Computed values

r2SCAN meta-GGA run on Hf2ScSi2(100) in P4/mbm, 14.0 Å thick layer finished: surface energy = 2.19 J m⁻²
r2SCAN meta-GGA run on InGaNAs in Pmc21, (110) surface, 6.6 Å film finished: surface energy = 0.67 J m⁻²
PET-OMat-S (machine-learned potential) run on SrAu2Sn2 in P4/nmm, (100) surface, 9.3 Å film finished: surface energy = 0.51 J m⁻²
rev-vdW-DF2 run on ZnPt2ScLa(100) in I-4m2, 8.1 Å thick layer (remark: doubtful: it includes the strain energy of another functional's geometry) finished: surface energy = 1.37 J m⁻²
HSE06 hybrid DFT run on CoIr3Si2(110) in Pmc2_1, 10.4 Å thick layer (remark: doubtful: it includes the strain energy of another functional's geometry) finished: surface energy = 2.41 J m⁻²
HSE06 hybrid DFT run on AgLi2AsS4(100) in I-42m, 8.3 Å thick layer finished: surface energy = 0.47 J m⁻²
r2SCAN meta-GGA run on Mg3YCu3 in P63/m, (0001) surface, 10.9 Å film finished: surface energy = 1.11 J m⁻²
r²SCAN+SOC run on Ru3Nb2Ti(101) in P4/mmm, 11.6 Å thick layer (remark: doubtful: it includes the strain energy of another functional's geometry) finished: surface energy = 2.58 J m⁻²
r²SCAN+SOC run on Sc2Te3(010) in Immm, 17.3 Å thick layer (remark: doubtful: it includes the strain energy of another functional's geometry) finished: surface energy = 0.29 J m⁻²
PBEsol+SOC run on MnGaSn in I4/mmm, (001) surface, 6.1 Å film finished: surface energy = 0.93 J m⁻²
r2SCAN meta-GGA run on GaZn2AgS4(100) in I-42m, 11.0 Å thick layer finished: surface energy = 0.78 J m⁻²
r²SCAN+SOC run on La2AsTe in P4/mmm, (110) surface, 6.3 Å film finished: surface energy = 0.52 J m⁻²
optB86b-vdW run on TlHg(110) in Pm-3m, 5.3 Å thick layer (remark: doubtful: it includes the strain energy of another functional's geometry) finished: surface energy = 0.43 J m⁻²
SevenNet-l3i5 (machine-learned potential) run on Ni5Pt4(110) in C2/m, 13.3 Å thick layer finished: surface energy = 2.14 J m⁻²
r2SCAN meta-GGA run on Ni8ZnSi2 in Immm, (001) surface, 15.8 Å film finished: surface energy = 2.45 J m⁻²
r²SCAN+rVV10+SOC run on RhKRb2Cl6(11-20) in P-3m1, 10.5 Å thick layer finished: surface energy = 0.22 J m⁻²
DFT (PBEsol) run on ZrCuGaSe3 in Cmcm, (110) surface, 10.8 Å film finished: surface energy = 0.55 J m⁻²
HSE06 hybrid DFT run on AlIn2PSb2(100) in I-4m2, 6.6 Å thick layer finished: surface energy = 0.58 J m⁻²
MACE-MPA-0 (machine-learned potential) run on Cu3Ag2(0001) in R-3m, 10.7 Å thick layer finished: surface energy = 0.64 J m⁻²
PET-OMAD-S (machine-learned potential) run on Al2PtBa2(11-20) in R-3m, 6.4 Å thick layer finished: surface energy = 0.64 J m⁻²
HSEsol run on AlV2N(11-20) in P6_3/mmc, 7.1 Å thick layer (remark: doubtful: it includes the strain energy of another functional's geometry) finished: surface energy = 2.59 J m⁻²
HSE12s run on Cu2NiLa(001) in P-1, 12.0 Å thick layer (remark: doubtful: it includes the strain energy of another functional's geometry) finished: surface energy = 1.12 J m⁻²
r2SCAN meta-GGA run on MgLaAgSi2 in I-4m2, (100) surface, 4.2 Å film finished: surface energy = 1.16 J m⁻²
DFT-LDA run on SnCu3(111) in Pm-3m, 6.6 Å thick layer (remark: doubtful: it includes the strain energy of another functional's geometry) finished: surface energy = 1.04 J m⁻²